With rev-vdW-DF2, we obtain for the reaction cyclo[C(C(CH)(CH3))CHCHC(CH3)(O)CHCH]* + O* → cyclo[C(C(CH)(CH3))CCHC(CH3)(O)CHCH]* + OH* on Ru(10-11) (remark: this method missed its lab check) an activation barrier from reactants adsorbed at infinite separation of 1.51 eV.

With optB88-vdW//rev-vdW-DF2, we obtain for the reaction NH* + O* → OH* + N* on N-terminated ε-TaN(10-11) (remark: the same calculation in rev-vdW-DF2 missed its lab check; a much lower path may exist) an activation barrier from reactants adsorbed at infinite separation of 2.18 eV.

With RPBE//rev-vdW-DF2, we obtain for the Mo(NH)I2(a) + H(a) → Mo(NH)I(a) + HI(a) step on a β-Mo2N(001) slab with both Mo and N in the terminating layer (remark: the program warned about an electronic state; only an estimate, as no saddle converged) an activation barrier from reactants adsorbed at infinite separation of 2.30 eV.

Calculations on the reaction C2H5* + O* → C2H4* + OH* on Mo(321) with RPBE//rev-vdW-DF2 yield an activation barrier from reactants adsorbed at infinite separation of 1.58 eV.

Calculations on the CH2CHCH2O + O → CH2CHCHO + OH reaction with all species adsorbed on Cu(111) with optB88-vdW//rev-vdW-DF2 (remark: the same calculation in rev-vdW-DF2 missed its lab check) yield an activation barrier from reactants adsorbed at infinite separation of 0.78 eV.

With rev-vdW-DF2, we obtain for the CH2CHC(O)CHCHCHC + O → CH2CHC(O)CHCCHC + OH reaction with all species adsorbed on Ni(111) (remark: this method missed its lab check; close to its periodic image, so may depend on the cell's size) an activation barrier from reactants adsorbed at infinite separation of 1.48 eV.

Calculations on the reaction Ti(CH3)CpCl2* + H* → TiCpCl2* + CH4* on Al-terminated Al3Ti(110) with rev-vdW-DF2 (remark: this method missed its lab check; the barrier may be far too high, as the path may not begin at the reactant's lowest pose) yield an activation barrier from reactants adsorbed at infinite separation of 0.96 eV.

Calculations on the reaction TiF4* + Si* → TiF3* + SiF* on Si-terminated C49-TiSi2(021) (axes a < c < b) with r2SCAN+rVV10//rev-vdW-DF2 (remark: the same calculation in rev-vdW-DF2 missed its lab check; DFT didn't follow the whole path) yield an activation barrier from reactants adsorbed at infinite separation of 0.20 eV.

With rev-vdW-DF2, we obtain for the reaction Al(CH3)3* + TaCl5* → Al(CH3)3Cl* + TaCl4* on the Al-terminated Al3Ta(110) surface (remark: this method missed its lab check; further bonds break past the saddle) an activation barrier from reactants adsorbed at infinite separation of 0.52 eV.

Calculations on the CHCHCHCHCO + O → CCHCHCHCO + OH reaction with all species adsorbed on Rh(111) with rev-vdW-DF2 (remark: this method missed its lab check) yield an activation barrier from reactants adsorbed at infinite separation of 1.50 eV.

With RPBE//rev-vdW-DF2, we obtain for the reaction Ir(CH2CHCHCH2)* + O* → Ir(CH2CHCCH2)* + OH* on Ir(111) an activation barrier from reactants adsorbed at infinite separation of 1.98 eV.

Calculations on the reaction Co(acac)3* + H* → Co(acac)2* + Hacac* on Al/Co-terminated CoAl(110) (Hacac: acetylacetone (enol), acac: acetylacetonate) with rev-vdW-DF2 (remark: this method missed its lab check; a lower minimum lies just before the saddle; DFT didn't follow the whole path) yield an activation barrier from reactants adsorbed at infinite separation of 1.60 eV.